Relaxed structures from a DFT study of these cases:
- an N dangling bond (backed by three Ga) with added F near the interface of Si3N4 on the polar faces of GaN
- an N dangling bond (backed by three Ga) near the interface of Si3N4 on the polar faces of GaN

They can include metastable forms and reference structures, such as a clean host or a free molecule. Learned potentials proposed many of the starting structures, and made any amorphous part.

A periodic cell (FGa75H20N146Si50, charge +2), relaxed in r2SCAN:
292
Lattice="11.4786 0 0 -0.4415 11.4701 0 -0.2932 -0.2245 23.9293" pbc="T T T"
H 7.233 10.29 0.017
N 10.158 1.228 0.441
N 0.037 6.632 0.535
N 9.181 4.4 0.683
N 6.987 1.961 0.789
N 3.84 2.705 0.832
N 0.76 3.564 0.834
N 6.128 4.979 0.762
N 10.536 9.637 0.792
N 4.289 11.075 0.765
N 1.676 0.439 0.884
N 3.049 5.767 0.903
N 8.302 7.35 0.926
N 5.256 8.076 0.891
N 2.136 8.854 1.01
N 7.408 10.397 1.005
Ga 8.732 2.493 1.255
Ga 9.219 10.97 1.319
Ga 6.527 0.269 1.447
Ga 0.379 1.693 1.374
Ga 5.693 3.169 1.413
Ga 10.942 4.868 1.422
Ga 4.763 6.262 1.422
Ga 1.751 6.989 1.424
Ga 10.129 7.839 1.353
Ga 3.385 0.897 1.462
Ga 2.578 4.054 1.474
Ga 7.845 5.556 1.464
Ga 3.95 9.346 1.531
Ga 0.79 10.207 1.459
Ga 6.998 8.608 1.562
N 0.353 1.74 3.342
N 8.793 2.499 3.265
N 10.965 4.83 3.338
N 10.106 7.844 3.312
N 9.214 10.934 3.296
N 6.527 0.193 3.396
N 3.47 0.942 3.406
N 5.652 3.255 3.367
N 2.569 3.998 3.409
N 7.872 5.545 3.379
N 4.809 6.311 3.384
N 1.689 7.078 3.383
N 3.911 9.362 3.437
N 0.805 10.132 3.403
N 6.998 8.607 3.462
Ga 1.68 0.461 4.016
Ga 10.084 1.232 3.997
Ga 7.011 1.991 3.965
Ga 3.903 2.729 4.035
Ga 0.798 3.509 4.008
Ga 9.206 4.261 3.986
Ga 6.102 5.023 4.024
Ga 3.027 5.796 4.008
Ga -0.066 6.595 4.034
Ga 8.349 7.33 4.02
Ga 2.121 8.861 4.046
Ga 10.514 9.643 3.996
Ga 7.45 10.423 4.01
Ga 5.232 8.076 4.072
Ga 4.345 11.159 4.072
N 7.007 1.982 5.931
N 9.215 4.269 5.933
N 10.525 9.643 5.946
N 1.688 0.457 5.975
N 10.093 1.219 5.956
N 3.901 2.738 5.981
N 0.809 3.506 5.957
N 6.113 5.028 5.962
N 3.023 5.798 5.96
N -0.069 6.577 5.972
N 8.343 7.339 5.957
N 5.226 8.088 5.999
N 2.128 8.871 5.983
N 7.452 10.41 5.958
N 4.341 11.157 6.008
Ga 6.561 0.205 6.604
Ga 3.446 0.962 6.633
Ga 0.376 1.729 6.633
Ga 8.762 2.488 6.588
Ga 5.674 3.238 6.595
Ga 2.576 4.016 6.609
Ga 10.977 4.782 6.597
Ga 7.885 5.548 6.564
Ga 4.786 6.293 6.61
Ga 1.71 7.078 6.603
Ga 10.1 7.873 6.609
Ga 7.006 8.62 6.58
Ga 3.896 9.366 6.619
Ga 0.806 10.148 6.631
Ga 9.212 10.909 6.614
N 8.761 2.491 8.539
N 5.668 3.231 8.546
N 10.994 4.784 8.547
N 7.882 5.56 8.501
N 1.72 7.081 8.542
N 6.999 8.621 8.521
N 6.55 0.189 8.563
N 3.448 0.963 8.586
N 0.391 1.723 8.603
N 2.579 4.012 8.566
N 4.79 6.282 8.554
N 10.111 7.899 8.555
N 3.895 9.351 8.556
N 0.819 10.146 8.599
N 9.217 10.906 8.571
Ga 9.206 4.294 9.126
Ga -0.053 6.595 9.138
Ga 8.336 7.348 9.12
Ga 5.239 8.078 9.139
Ga 10.088 1.223 9.196
Ga 6.997 1.972 9.185
Ga 3.901 2.745 9.218
Ga 0.833 3.508 9.244
Ga 6.133 5.011 9.155
Ga 3.016 5.793 9.199
Ga 2.136 8.854 9.221
Ga 7.447 10.391 9.184
Ga 4.321 11.136 9.175
Ga 1.709 0.439 9.289
Ga 10.546 9.675 9.281
N 8.348 7.37 11.036
N 10.07 1.238 11.137
N 9.201 4.333 11.052
N 6.147 4.979 11.11
N -0.055 6.628 11.059
N 5.251 8.039 11.078
N 4.281 11.087 11.113
N 6.998 1.952 11.156
N 3.903 2.75 11.181
N 0.833 3.522 11.246
N 3.012 5.792 11.154
N 2.15 8.824 11.18
N 7.438 10.385 11.151
N 1.726 0.426 11.279
N 10.559 9.736 11.316
Ga 10.962 4.861 11.646
Ga 6.486 0.143 11.7
Ga 8.779 2.557 11.693
Ga 7.878 5.617 11.707
Ga 4.807 6.245 11.695
Ga 10.095 7.892 11.722
Ga 7.005 8.583 11.697
Ga 3.937 9.275 11.74
Ga 5.68 3.211 11.763
Ga 1.678 7.044 11.805
Ga 3.502 0.954 11.861
Ga 0.353 1.706 11.858
Ga 2.609 4.04 11.905
Ga 9.134 10.993 11.859
Ga 0.929 10.097 11.995
H 0.206 1.528 13.398
N 6.116 -0.035 13.533
H 3.825 1.128 13.453
N 8.943 2.943 13.549
N 10.79 5.191 13.582
N 8.079 5.771 13.631
N 5.018 6.09 13.601
N 10.002 7.807 13.623
N 6.988 8.277 13.592
N 1.415 7.099 13.741
N 4.064 8.665 13.741
N 2.978 4.257 13.816
N 9.037 -0.02 13.925
N 5.593 3.122 13.872
H -0.021 4.524 13.994
N 1.566 9.788 13.951
H 6.571 3.358 14.084
Si 9.147 4.562 14.078
Si 8.405 7.414 14.145
H 4.269 9.605 14.117
Si 5.502 7.607 14.191
Si -0.218 6.821 14.258
H 0.452 2.664 14.444
Si 4.601 4.632 14.363
Si 5.605 1.302 14.54
Si 2.394 8.321 14.472
H 9.337 10.953 14.47
Si 6.974 11.15 14.603
Si 8.84 1.696 14.698
N 0.55 3.399 15.152
Si 0.897 10.583 15.238
N 7.258 1.35 15.262
Si 2.159 3.919 15.284
N 1.53 0.794 15.488
N 9.199 4.322 15.748
N 10.675 10.636 15.668
N 4.661 0.461 15.888
N 10.097 1.826 15.904
N 3.345 2.754 15.866
N 5.704 7.631 15.904
N 8.478 7.846 15.854
N 6.593 10.156 15.916
N -0.383 6.776 16.008
N 4.734 4.822 16.091
Si 10.605 3.45 16.171
N 2.817 8.028 16.165
Si -0.099 0.796 16.267
Si 3.028 1.161 16.257
H 9.039 5.116 16.353
N 1.964 5.256 16.405
Si 7.048 8.574 16.434
Si 9.814 7.574 16.893
Si 4.389 7.917 16.897
N 1.296 10.02 16.88
Si 5.285 10.861 16.901
H 6.443 2.048 17.042
Si 4.567 3.336 16.981
Si 0.495 5.74 17.144
Si 3.464 5.389 17.203
Si -0.355 10.19 17.286
N 4.253 9.574 17.511
N 11.078 4.199 17.61
Si 2.516 9.159 17.585
N 5.716 2.343 17.702
H 6.823 6.037 17.839
N 2.604 1.342 17.91
N 10.315 8.906 17.934
N -0.129 0.308 17.995
N 9.415 6.433 18.1
N 4.078 6.69 18.099
N 7.102 8.757 18.146
N 6.874 0.111 18.154
N 3.513 3.984 18.189
H 2.003 0.621 18.286
H 8.766 2.124 18.62
N 0.612 6.729 18.573
Si 7.944 5.976 18.79
Si 2.682 2.71 18.936
Si 7.389 10.353 18.867
Si 10.071 3.871 19.05
Si 5.939 1.266 19.139
N 9.652 2.194 19.114
N 8.371 4.417 19.339
N 2.111 8.834 19.308
Si 10.377 0.679 19.414
Si 10.589 6.5 19.383
N 8.993 10.667 19.493
Si 10.117 9.3 19.626
Si 6.521 8.124 19.708
Si 4.297 6.273 19.822
N 5.009 -0.059 19.926
Si 1.62 7.248 19.901
N 1.31 3.016 19.962
N 3.824 2.285 20.115
N 10.948 4.961 20.074
N 5.442 4.893 20.154
N 7.523 6.861 20.246
N 2.583 5.848 20.259
N 9.886 7.771 20.313
N 4.917 7.917 20.26
N 6.662 9.751 20.309
N 6.412 2.468 20.354
Si 7.131 4.026 20.436
N 2.146 0.313 20.476
Si 1.732 10.057 20.55
Si 1.147 4.64 20.613
N -0.017 9.866 20.592
Si 4.904 3.356 20.749
Si 3.787 0.711 20.783
Si 4.809 9.747 20.777
Si 1.135 1.583 21.047
N 10.996 0.922 21.131
H -0.381 10.664 21.131
N 0.642 7.312 21.458
Si 8.696 7.363 21.493
H 0.191 8.226 21.49
N 3.175 9.917 21.597
Si 7.27 10.094 21.916
N 8.37 0.281 22.141
N 7.367 4.295 22.171
N 0.79 4.817 22.323
N 8.21 8.741 22.328
N 4.521 3.628 22.407
N 9.553 6.014 22.359
N 5.54 10.142 22.391
H 7.57 0.817 22.503
N 4.081 0.927 22.462
Si 9.808 1.251 22.498
N 1.676 2.278 22.538
N 10.127 3.027 22.514
H 5.495 6.112 22.556
Si -0.159 6.221 22.644
Si 8.97 4.383 22.84
Si 5.789 4.716 22.944
Si 4.056 10.812 22.942
Si 3.436 2.392 23.04
Si 0.382 3.338 23.042
F 1.842 8.641 23.475
H 10.208 9.408 23.7
H 7.95 7.279 23.845
H 4.994 7.913 23.801

A periodic cell (FGa75H20N146Si50, charge -1, net moment 1 μB), relaxed in r2SCAN:
292
Lattice="11.4786 0 0 -0.4415 11.4701 0 -0.2932 -0.2245 23.9293" pbc="T T T"
H 7.213 10.343 0.03
N 10.172 1.249 0.46
N 0.039 6.639 0.538
N 9.192 4.416 0.692
N 7.008 1.979 0.819
N 0.77 3.588 0.85
N 6.142 4.993 0.766
N 10.548 9.655 0.779
N 4.337 11.1 0.801
N 1.701 0.484 0.915
N 3.857 2.725 0.853
N 3.072 5.776 0.872
N 8.32 7.368 0.926
N 5.281 8.087 0.895
N 7.431 10.418 1.017
N 2.171 8.868 1.058
Ga 8.755 2.51 1.252
Ga 1.789 7.019 1.347
Ga 10.152 7.859 1.337
Ga 0.843 10.221 1.346
Ga 9.243 10.989 1.31
Ga 0.403 1.711 1.38
Ga 5.704 3.186 1.411
Ga 10.956 4.892 1.419
Ga 4.765 6.272 1.411
Ga 6.547 0.287 1.466
Ga 3.405 0.912 1.465
Ga 2.594 4.086 1.469
Ga 7.856 5.574 1.456
Ga 3.955 9.357 1.504
Ga 7.017 8.629 1.553
N 8.805 2.515 3.28
N 10.973 4.845 3.344
N 10.116 7.858 3.308
N 9.229 10.948 3.3
N 6.548 0.208 3.419
N 3.494 0.958 3.423
N 0.357 1.761 3.36
N 5.664 3.271 3.378
N 2.579 4.009 3.416
N 7.884 5.56 3.381
N 4.825 6.326 3.387
N 1.701 7.089 3.361
N 3.934 9.376 3.435
N 0.82 10.138 3.366
N 7.015 8.621 3.462
Ga 1.692 0.463 3.976
Ga 10.097 1.245 3.999
Ga 7.023 2.008 3.964
Ga 3.912 2.743 4.035
Ga 0.809 3.524 4.006
Ga 9.218 4.277 3.983
Ga 6.112 5.039 4.021
Ga 3.035 5.813 3.983
Ga -0.047 6.613 4.017
Ga 8.363 7.344 4.013
Ga 2.13 8.873 4.008
Ga 10.54 9.658 3.972
Ga 7.469 10.435 4.009
Ga 5.245 8.088 4.063
Ga 4.359 11.169 4.07
N 7.012 1.992 5.939
N 9.22 4.279 5.938
N 10.533 9.651 5.938
N 1.693 0.462 5.962
N 10.096 1.226 5.965
N 3.907 2.748 5.987
N 0.814 3.517 5.963
N 6.12 5.037 5.965
N 3.028 5.809 5.952
N -0.062 6.588 5.966
N 8.35 7.348 5.958
N 5.234 8.097 5.998
N 2.136 8.879 5.967
N 7.46 10.416 5.964
N 4.35 11.164 6.013
Ga 6.567 0.212 6.605
Ga 3.449 0.969 6.626
Ga 0.385 1.734 6.625
Ga 8.768 2.496 6.59
Ga 5.678 3.247 6.596
Ga 2.582 4.028 6.605
Ga 10.984 4.794 6.594
Ga 7.889 5.557 6.564
Ga 4.789 6.302 6.603
Ga 1.718 7.092 6.593
Ga 10.108 7.883 6.604
Ga 7.01 8.628 6.581
Ga 3.898 9.373 6.613
Ga 0.815 10.155 6.617
Ga 9.222 10.913 6.615
N 8.76 2.494 8.542
N 5.668 3.235 8.547
N 10.994 4.789 8.546
N 7.88 5.564 8.502
N 1.719 7.088 8.537
N 6.997 8.625 8.524
N 6.549 0.192 8.566
N 3.446 0.965 8.582
N 0.39 1.725 8.6
N 2.579 4.018 8.564
N 4.788 6.286 8.55
N 10.11 7.904 8.554
N 3.891 9.354 8.554
N 0.817 10.146 8.593
N 9.216 10.905 8.575
Ga 9.206 4.298 9.128
Ga -0.052 6.599 9.142
Ga 8.335 7.352 9.123
Ga 5.232 8.08 9.145
Ga 10.088 1.223 9.2
Ga 6.992 1.976 9.193
Ga 3.898 2.748 9.223
Ga 0.835 3.511 9.246
Ga 6.128 5.014 9.161
Ga 3.013 5.799 9.205
Ga 2.133 8.858 9.23
Ga 7.445 10.394 9.195
Ga 4.318 11.138 9.181
Ga 1.707 0.438 9.29
Ga 10.549 9.678 9.292
N 9.196 4.331 11.048
N 8.339 7.369 11.036
N 10.06 1.232 11.138
N 6.137 4.976 11.109
N 3.001 5.794 11.149
N -0.062 6.627 11.059
N 5.237 8.039 11.079
N 4.273 11.085 11.116
N 6.988 1.952 11.158
N 3.893 2.749 11.176
N 0.826 3.518 11.241
N 2.141 8.827 11.185
N 7.426 10.385 11.161
N 1.713 0.417 11.269
N 10.552 9.735 11.325
Ga 6.471 0.147 11.722
Ga 8.77 2.555 11.695
Ga 10.958 4.858 11.653
Ga 7.868 5.611 11.713
Ga 4.793 6.242 11.712
Ga 10.086 7.889 11.736
Ga 6.99 8.576 11.707
Ga 5.664 3.209 11.786
Ga 1.672 7.044 11.826
Ga 3.926 9.274 11.765
Ga 3.485 0.955 11.871
Ga 0.348 1.701 11.857
Ga 2.601 4.044 11.934
Ga 9.123 10.989 11.882
Ga 0.928 10.094 12.033
H 3.738 1.102 13.446
H 0.206 1.506 13.392
N 8.935 2.932 13.543
N 6.098 -0.019 13.551
N 10.785 5.179 13.579
N 8.071 5.749 13.624
N 5.005 6.083 13.605
N 9.98 7.796 13.627
N 6.966 8.257 13.588
N 1.392 7.11 13.742
N 4.046 8.662 13.749
N 2.947 4.254 13.805
N 9.023 -0.033 13.933
N 5.574 3.117 13.871
H -0.023 4.515 14.004
N 1.565 9.794 13.974
H 6.546 3.366 14.094
Si 9.143 4.551 14.079
Si 8.381 7.392 14.144
H 4.249 9.595 14.141
Si 5.478 7.592 14.204
Si -0.229 6.815 14.262
Si 4.549 4.632 14.367
H 0.447 2.642 14.451
Si 2.371 8.313 14.509
H 9.325 10.945 14.487
Si 5.598 1.309 14.59
Si 6.954 11.149 14.625
Si 8.833 1.694 14.705
N 0.547 3.385 15.147
N 7.257 1.352 15.278
Si 2.171 3.884 15.277
Si 0.905 10.571 15.281
N 1.528 0.782 15.509
N 9.196 4.303 15.744
N 10.681 10.622 15.672
N 8.434 7.808 15.844
N 4.651 0.439 15.906
N 10.098 1.817 15.883
N 3.359 2.716 15.86
N 5.662 7.634 15.911
N 6.573 10.145 15.925
N -0.402 6.752 15.999
N 4.701 4.812 16.094
Si 10.609 3.437 16.173
N 2.78 8.023 16.189
Si -0.106 0.782 16.272
Si 3.016 1.153 16.298
H 9.034 5.088 16.362
N 1.951 5.231 16.401
Si 7.017 8.556 16.445
Si 9.783 7.547 16.87
Si 4.34 7.918 16.912
N 1.288 10.002 16.934
Si 5.255 10.842 16.929
Si 4.531 3.321 16.991
H 6.432 2.057 17.073
Si 3.44 5.372 17.22
Si 0.496 5.732 17.15
Si -0.368 10.186 17.315
N 11.073 4.183 17.61
N 4.232 9.561 17.553
N 5.701 2.356 17.722
Si 2.489 9.159 17.719
H 6.813 6.015 17.842
N 2.607 1.317 17.949
N 10.241 8.892 17.862
N -0.158 0.32 17.973
N 9.398 6.401 18.074
N 4.059 6.677 18.111
N 6.834 0.107 18.154
N 3.491 3.973 18.209
N 7.072 8.743 18.151
H 2.131 0.55 18.404
N 0.607 6.737 18.569
H 8.731 2.114 18.728
Si 7.933 5.963 18.795
Si 7.346 10.35 18.864
Si 2.685 2.694 18.966
N 9.66 2.18 19.133
Si 10.07 3.857 19.057
Si 5.907 1.268 19.157
N 8.362 4.402 19.343
Si 10.384 0.647 19.417
Si 10.575 6.493 19.361
N 2.12 8.825 19.44
Si 10.045 9.267 19.547
N 8.939 10.669 19.45
Si 6.505 8.097 19.723
Si 4.276 6.267 19.84
Si 1.605 7.258 19.941
N 5.02 -0.061 19.957
N 1.311 3.003 19.988
N 3.827 2.251 20.142
N 10.94 4.958 20.069
N 5.426 4.878 20.177
N 7.502 6.831 20.248
N 2.559 5.837 20.276
N 9.881 7.756 20.282
N 4.911 7.898 20.288
N 6.659 9.729 20.321
N -0.094 9.959 20.281
N 6.415 2.462 20.374
Si 7.115 4.029 20.441
N 2.147 0.286 20.576
Si 1.138 4.637 20.614
Si 3.783 0.664 20.832
Si 4.9 3.336 20.765
Si 4.833 9.752 20.818
Si 1.608 10.03 20.885
H -0.514 10.602 20.959
Si 1.146 1.565 21.087
N 10.992 0.934 21.151
N 0.661 7.336 21.513
Si 8.706 7.357 21.457
H 0.104 8.185 21.472
N 3.281 9.928 21.665
Si 7.309 10.083 21.917
N 8.405 0.276 22.15
N 7.371 4.295 22.182
N 0.784 4.828 22.327
N 8.239 8.726 22.322
N 4.526 3.634 22.424
N 9.554 6.018 22.361
F 0.972 9.888 22.439
N 5.62 10.166 22.439
H 7.592 0.803 22.488
N 4.117 0.94 22.506
Si 9.831 1.259 22.491
N 10.134 3.038 22.537
N 1.687 2.299 22.567
H 5.506 6.123 22.566
Si -0.159 6.233 22.635
Si 8.979 4.394 22.837
Si 5.794 4.723 22.939
Si 4.12 10.826 22.97
Si 3.444 2.396 23.056
Si 0.396 3.355 23.053
H 10.215 9.42 23.686
H 7.975 7.304 23.843
H 5.019 7.924 23.804

A periodic cell (FGa75H20N146Si50, net moment 2 μB), relaxed in r2SCAN:
292
Lattice="11.4786 0 0 -0.4415 11.4701 0 -0.2932 -0.2245 23.9293" pbc="T T T"
H 7.221 10.329 0.032
N 10.176 1.243 0.453
N 0.041 6.636 0.538
N 9.194 4.412 0.688
N 7.009 1.973 0.806
N 3.859 2.719 0.849
N 0.772 3.58 0.849
N 6.144 4.986 0.765
N 10.552 9.65 0.789
N 4.339 11.097 0.799
N 1.703 0.473 0.898
N 3.074 5.771 0.862
N 8.322 7.362 0.935
N 5.284 8.082 0.896
N 7.434 10.412 1.018
N 2.173 8.863 1.06
Ga 8.753 2.503 1.259
Ga 9.245 10.982 1.32
Ga 0.408 1.702 1.383
Ga 5.707 3.178 1.416
Ga 10.958 4.882 1.427
Ga 4.765 6.268 1.417
Ga 1.796 7.014 1.358
Ga 10.153 7.857 1.353
Ga 0.846 10.215 1.366
Ga 6.553 0.283 1.47
Ga 3.404 0.907 1.469
Ga 2.6 4.084 1.473
Ga 7.855 5.567 1.465
Ga 3.958 9.352 1.508
Ga 7.017 8.625 1.564
N 8.807 2.511 3.277
N 10.975 4.841 3.346
N 10.118 7.854 3.314
N 9.231 10.945 3.303
N 6.55 0.205 3.418
N 3.494 0.954 3.42
N 0.361 1.755 3.357
N 5.667 3.266 3.376
N 2.582 4.006 3.414
N 7.886 5.555 3.384
N 4.826 6.322 3.387
N 1.703 7.085 3.362
N 3.936 9.373 3.436
N 0.822 10.137 3.372
N 7.017 8.617 3.468
Ga 1.694 0.461 3.988
Ga 10.1 1.242 4.003
Ga 7.025 2.004 3.971
Ga 3.914 2.74 4.038
Ga 0.813 3.519 4.009
Ga 9.22 4.272 3.989
Ga 6.113 5.035 4.025
Ga 3.038 5.809 3.991
Ga -0.044 6.609 4.023
Ga 8.364 7.34 4.021
Ga 2.133 8.87 4.014
Ga 10.542 9.655 3.98
Ga 7.47 10.432 4.015
Ga 5.246 8.084 4.068
Ga 4.361 11.166 4.073
N 7.014 1.99 5.94
N 9.222 4.276 5.939
N 10.535 9.649 5.941
N 1.695 0.461 5.966
N 10.099 1.225 5.965
N 3.909 2.746 5.987
N 0.816 3.515 5.963
N 6.121 5.035 5.966
N 3.029 5.807 5.954
N -0.06 6.585 5.968
N 8.351 7.346 5.962
N 5.236 8.095 6
N 2.137 8.877 5.969
N 7.462 10.415 5.967
N 4.351 11.162 6.014
Ga 6.568 0.21 6.608
Ga 3.451 0.968 6.629
Ga 0.387 1.733 6.629
Ga 8.77 2.494 6.593
Ga 5.68 3.245 6.599
Ga 2.583 4.026 6.608
Ga 10.986 4.791 6.597
Ga 7.89 5.555 6.568
Ga 4.79 6.3 6.607
Ga 1.719 7.089 6.597
Ga 10.11 7.881 6.607
Ga 7.011 8.626 6.584
Ga 3.9 9.371 6.616
Ga 0.817 10.153 6.622
Ga 9.223 10.912 6.618
N 8.761 2.493 8.544
N 5.669 3.234 8.549
N 10.995 4.789 8.548
N 7.881 5.563 8.504
N 1.719 7.087 8.539
N 6.998 8.625 8.526
N 6.551 0.191 8.568
N 3.448 0.965 8.584
N 0.392 1.725 8.603
N 2.58 4.017 8.565
N 4.789 6.286 8.552
N 10.111 7.903 8.556
N 3.893 9.354 8.555
N 0.82 10.148 8.596
N 9.217 10.906 8.577
Ga 9.207 4.297 9.129
Ga -0.052 6.599 9.143
Ga 8.336 7.352 9.124
Ga 5.234 8.08 9.145
Ga 10.089 1.224 9.2
Ga 6.994 1.976 9.194
Ga 3.9 2.748 9.223
Ga 0.836 3.511 9.246
Ga 6.129 5.014 9.16
Ga 3.014 5.799 9.205
Ga 2.135 8.857 9.228
Ga 7.446 10.394 9.194
Ga 4.319 11.138 9.18
Ga 1.709 0.44 9.291
Ga 10.55 9.678 9.29
N 8.34 7.37 11.038
N 10.063 1.233 11.14
N 9.196 4.331 11.05
N 6.137 4.978 11.109
N 3.001 5.796 11.15
N -0.062 6.629 11.062
N 5.239 8.04 11.081
N 4.274 11.086 11.116
N 6.989 1.953 11.161
N 3.895 2.752 11.177
N 0.826 3.52 11.242
N 2.142 8.827 11.185
N 7.428 10.385 11.161
N 1.718 0.422 11.276
N 10.554 9.736 11.324
Ga 10.958 4.859 11.649
Ga 6.473 0.146 11.717
Ga 8.771 2.554 11.695
Ga 7.868 5.612 11.708
Ga 4.794 6.243 11.709
Ga 10.086 7.892 11.733
Ga 6.99 8.579 11.706
Ga 5.667 3.212 11.781
Ga 1.673 7.045 11.822
Ga 3.926 9.275 11.76
Ga 3.491 0.959 11.868
Ga 0.349 1.705 11.858
Ga 2.6 4.045 11.928
Ga 9.124 10.991 11.874
Ga 0.928 10.097 12.02
H 0.204 1.515 13.396
N 6.093 -0.028 13.546
H 3.782 1.12 13.451
N 8.939 2.931 13.546
N 10.783 5.182 13.579
N 8.068 5.749 13.623
N 5.002 6.085 13.605
N 9.978 7.8 13.629
N 6.965 8.26 13.594
N 1.391 7.114 13.743
N 2.944 4.254 13.803
N 4.045 8.662 13.752
N 9.017 -0.027 13.935
N 5.571 3.122 13.871
H -0.023 4.52 13.999
N 1.57 9.799 13.967
H 6.542 3.369 14.098
Si 9.14 4.551 14.074
Si 8.378 7.39 14.137
H 4.25 9.598 14.135
Si 5.476 7.593 14.201
Si -0.231 6.817 14.253
H 0.435 2.651 14.445
Si 4.547 4.633 14.362
Si 2.371 8.317 14.502
H 9.319 10.949 14.481
Si 5.581 1.308 14.567
Si 6.948 11.154 14.619
Si 8.823 1.694 14.706
N 0.541 3.384 15.153
N 7.244 1.354 15.272
Si 2.167 3.883 15.27
Si 0.909 10.582 15.263
N 1.529 0.79 15.507
N 9.189 4.307 15.743
N 10.681 10.636 15.655
N 8.43 7.8 15.847
N 4.641 0.438 15.9
N 10.088 1.82 15.898
N 3.354 2.722 15.863
N 5.66 7.633 15.914
N 6.569 10.148 15.923
N -0.405 6.754 15.998
N 4.699 4.819 16.094
Si 10.6 3.442 16.17
N 2.775 8.028 16.193
Si -0.103 0.795 16.264
Si 3.017 1.158 16.294
H 9.02 5.098 16.349
N 1.95 5.233 16.396
Si 7.014 8.561 16.434
Si 9.782 7.543 16.86
Si 4.338 7.92 16.909
N 1.282 10.006 16.924
Si 5.244 10.846 16.913
Si 4.529 3.329 16.986
H 6.419 2.055 17.06
Si 0.497 5.733 17.134
Si 3.438 5.376 17.213
Si -0.372 10.191 17.278
N 11.066 4.196 17.608
N 4.23 9.563 17.556
N 5.696 2.361 17.716
Si 2.489 9.165 17.701
N 10.237 8.904 17.847
N 2.601 1.317 17.946
H 6.815 6.04 17.867
N -0.16 0.308 17.979
N 6.819 0.117 18.142
N 9.411 6.43 18.104
N 4.048 6.682 18.113
N 7.082 8.754 18.147
N 3.489 3.98 18.212
H 2.118 0.551 18.395
N 0.618 6.745 18.556
H 8.746 2.124 18.683
Si 7.947 5.965 18.803
Si 7.326 10.368 18.847
Si 2.68 2.697 18.956
Si 5.896 1.273 19.146
N 9.658 2.192 19.128
Si 10.076 3.865 19.054
Si 10.378 0.668 19.415
N 8.368 4.408 19.35
Si 10.61 6.489 19.366
N 2.104 8.838 19.445
N 8.922 10.693 19.432
Si 9.997 9.311 19.492
Si 6.516 8.122 19.713
Si 4.288 6.263 19.833
Si 1.615 7.253 19.919
N 5.015 -0.063 19.953
N 1.307 2.996 19.986
N 3.822 2.251 20.135
N 10.949 4.961 20.072
N 5.441 4.884 20.171
N 2.564 5.843 20.285
N 7.561 6.882 20.25
N 9.871 7.794 20.275
N 4.934 7.889 20.286
N 6.666 9.746 20.318
N -0.139 9.917 20.335
N 6.41 2.457 20.368
Si 7.121 4.012 20.442
N 2.135 0.262 20.571
Si 1.147 4.629 20.623
Si 3.778 0.666 20.822
Si 4.898 3.339 20.759
Si 4.844 9.765 20.819
Si 1.646 10.01 20.893
N 10.989 0.918 21.142
Si 1.142 1.555 21.085
H -0.574 10.47 21.082
N 0.597 7.309 21.466
Si 8.708 7.371 21.513
H 0.111 8.195 21.496
N 3.294 9.912 21.669
Si 7.309 10.108 21.92
N 8.401 0.293 22.141
N 7.373 4.292 22.177
N 0.783 4.824 22.33
N 8.258 8.76 22.33
N 4.524 3.631 22.415
N 9.551 6.022 22.362
F 0.985 9.82 22.424
N 5.625 10.176 22.433
H 7.591 0.819 22.489
N 4.105 0.931 22.494
Si 9.829 1.258 22.503
N 10.137 3.034 22.526
N 1.685 2.292 22.559
H 5.509 6.116 22.562
Si -0.166 6.218 22.656
Si 8.974 4.384 22.843
Si 5.792 4.717 22.944
Si 4.124 10.826 22.976
Si 3.444 2.392 23.056
Si 0.398 3.347 23.057
H 10.218 9.416 23.697
H 5.022 7.916 23.806
H 7.968 7.288 23.855
